DFT results

La2GeI2 (P-3m1)
functional: PBE
density: 4.85 g cm⁻³
energy relative to the most stable decomposition products: -21 meV/atom
energy of cohesion: 4.27 eV/atom

MnO (P3)
functional: r2SCAN+U
density: 4.36 g cm⁻³
expt.: MnO (rock salt, Fm-3m): density = 5.365 g/cm³ (298 K, X-ray)

Mo6Li3N8 (R-3m)
functional: PBEsol
density: 6.81 g cm⁻³
DOS(EF): 0.25 per eV per atom

PtLuGe (P-62m)
functional: r2SCAN
density: 13.53 g cm⁻³
energy relative to the most stable decomposition products: 78 meV/atom
energy of cohesion: 5.73 eV/atom
DOS(EF): 0.41 per eV per atom

CrVH2 (C2/m)
functional: r2SCAN
density: 5.34 g cm⁻³
energy relative to the most stable decomposition products: 105 meV/atom
energy of cohesion: 3.31 eV/atom
DOS(EF): 0.12 per eV per atom

manganous acid (MnO(OH)2) (Cm)
functional: r2SCAN+rVV10
density: 3.59 g cm⁻³
energy relative to the most stable decomposition products: 35 meV/atom
energy of cohesion: 4.32 eV/atom
expt.: MnO(OH)2 (amorphous): density = 2.58 g/cm³

jadeite (NaAlSi2O6) (C2/c)
functional: PBE
density: 3.22 g cm⁻³
energy relative to the most stable decomposition products: 31 meV/atom
energy of cohesion: 5.96 eV/atom
expt.: density = 3.32 g/cm³ (pyroxene (jadeite))

Al2Ni2Si3 (I4/mmm)
functional: r2SCAN
density: 4.26 g cm⁻³
energy relative to the most stable decomposition products: 46 meV/atom
energy of cohesion: 4.73 eV/atom
DOS(EF): 0.23 per eV per atom

SrEu(SO3)2 (Pm)
functional: r2SCAN
density: 4.73 g cm⁻³
energy relative to the most stable decomposition products: 88 meV/atom
energy of cohesion: 5.02 eV/atom

Co2Gd (Fd-3m)
functional: r2SCAN
density: 9.75 g cm⁻³
energy relative to the most stable decomposition products: 7 meV/atom
energy of cohesion: 4.57 eV/atom
DOS(EF): 1.01 per eV per atom
expt.: density = 9.6 g/cm³

RhFe3O6 (Pna21)
functional: r2SCAN
density: 5.70 g cm⁻³
energy relative to the most stable decomposition products: 24 meV/atom
energy of cohesion: 5.11 eV/atom

K2Hg2O3 (Pmmn)
functional: r2SCAN
density: 5.64 g cm⁻³
energy relative to the most stable decomposition products: 63 meV/atom
energy of cohesion: 2.50 eV/atom

barium monoferrite (BaFe2O4) (F-43m)
functional: r2SCAN+U
density: 3.52 g cm⁻³
expt.: BaFe2O4 (hexagonal, P63/mmc): density = 4.78 g/cm³ (298 K, X-ray)

Mn3MgCu2O8 (R-3m)
functional: r2SCAN+rVV10
density: 5.30 g cm⁻³
energy relative to the most stable decomposition products: 16 meV/atom
energy of cohesion: 5.00 eV/atom

LiMgGe (P-62m)
functional: PBE
density: 3.10 g cm⁻³
energy relative to the most stable decomposition products: 27 meV/atom
energy of cohesion: 2.56 eV/atom
DOS(EF): 0.23 per eV per atom

K3Os2O7 (I4/mmm)
functional: r2SCAN
density: 6.36 g cm⁻³
energy of cohesion: 4.72 eV/atom
DOS(EF): 0.57 per eV per atom